Simulation summary

Calculations on CaMn2O4 (P-6) (ion: Ca, by: vacancy, directions: 1) with a learned potential (on structures that it relaxed and DFT didn't) (remark: here with no correction for the supercell's size) yield a diffusion barrier of calcium vacancies along the easiest route, computed with a machine-learning force field (MLFF) of 0.00 eV.